DFT-PBE gives β′-AuZn (uniaxial strain ε = +1% along [111]) an ab-plane ρ × λ of 8.515 10⁻¹⁶ Ω m², a (ρλ)_c of 8.192 10⁻¹⁶ Ω m², a strain energy of 0.944 meV/atom and an applied uniaxial stress (σ > 0 for tension) of 1.854 GPa.

DFT-PBE gives Cu (space group Fm-3m) (-2.25% biaxial strain in the (001) plane) an ab-plane ρ × λ of 6.746 10⁻¹⁶ Ω m², a (ρλ)_c of 6.584 10⁻¹⁶ Ω m² and a mean in-plane stress (negative in compression) of -3.777 GPa.

DFT-r2SCAN predicts that V2WCN2 (space group P3m1) has an ab-plane ρ × λ of 29.18 10⁻¹⁶ Ω m², a (ρλ)_c of 94.93 10⁻¹⁶ Ω m², a νH of 0.202, an aggregate compressional wave velocity VP of 8.547 km/s, a speed of sound (shear waves, polycrystal) of 5.223 km/s and a ΘD (elastic) of 818.3 K.

DFT-r2SCAN gives alpha-Zr (space group P63/mmc) an ab-plane ρ × λ of 16.55 10⁻¹⁶ Ω m² and a (ρλ)_c of 11.65 10⁻¹⁶ Ω m².

DFT-PBE gives molybdenum phosphide (space group P-6m2) an ab-plane ρ × λ of 12.56 10⁻¹⁶ Ω m² and a (ρλ)_c of 9.002 10⁻¹⁶ Ω m².

PW91 predicts that Ag (space group Fm-3m) (-3% biaxial strain in the (001) plane, other dimensions held) has an ab-plane ρ × λ of 8.083 10⁻¹⁶ Ω m² and a (ρλ)_c of 8.025 10⁻¹⁶ Ω m².

DFT-PBEsol predicts that titanium aluminide (space group P-6m2) has an ab-plane ρ × λ of 6.503 10⁻¹⁶ Ω m² and a (ρλ)_c of 11.57 10⁻¹⁶ Ω m².

DFT (LDA) gives palladium (uniaxial ε_[001] = +2.4%, ε⊥ = 0) an ab-plane ρ × λ of 4.110 10⁻¹⁶ Ω m², a (ρλ)_c of 4.072 10⁻¹⁶ Ω m², a strain energy of 7.295 meV/atom and an applied uniaxial stress (σ > 0 for tension) of 6.306 GPa.

DFT-r2SCAN gives TiCd (space group P4/nmm) ((001)-plane biaxial strain: +3%, cell clamped out of plane) an ab-plane ρ × λ of 15.07 10⁻¹⁶ Ω m², a (ρλ)_c of 18.68 10⁻¹⁶ Ω m² and a mean in-plane stress (negative in compression) of 5.618 GPa.

DFT-r2SCAN predicts that YGa2 (space group P6/mmm) (+3.6% biaxial strain in the (0001) plane, other dimensions held) has an ab-plane ρ × λ of 13.71 10⁻¹⁶ Ω m² and a (ρλ)_c of 18.38 10⁻¹⁶ Ω m².

DFT-r2SCAN predicts that rock-salt niobium carbide (-0.8% (001) biaxial strain) has an ab-plane ρ × λ of 7.067 10⁻¹⁶ Ω m², a (ρλ)_c of 7.181 10⁻¹⁶ Ω m², a strain energy of 3.234 meV/atom and a mean in-plane stress (negative in compression) of -5.940 GPa.

DFT-PBEsol predicts that ZrVB2 (space group P4/mmm) (lattice fixed to that of ZrVC2) has an ab-plane ρ × λ of 9.101 10⁻¹⁶ Ω m² and a (ρλ)_c of 8.439 10⁻¹⁶ Ω m².

DFT-PBE gives nickel monoaluminide (space group P-6m2) an ab-plane ρ × λ of 14.30 10⁻¹⁶ Ω m² and a (ρλ)_c of 6.509 10⁻¹⁶ Ω m².

DFT-PBEsol predicts that osmium (space group P63/mmc) has an ab-plane ρ × λ of 6.435 10⁻¹⁶ Ω m² and a (ρλ)_c of 4.306 10⁻¹⁶ Ω m².

DFT-PBE predicts that alpha-titanium (space group P63/mmc) (-1.6% (0001) biaxial strain) has an ab-plane ρ × λ of 13.33 10⁻¹⁶ Ω m², a (ρλ)_c of 9.888 10⁻¹⁶ Ω m², a strain energy of 5.616 meV/atom and a mean in-plane stress (negative in compression) of -3.228 GPa.

DFT-PBEsol gives epsilon-zirconium dihydride (space group I4/mmm) an ab-plane ρ × λ of 19.82 10⁻¹⁶ Ω m² and a (ρλ)_c of 17.96 10⁻¹⁶ Ω m².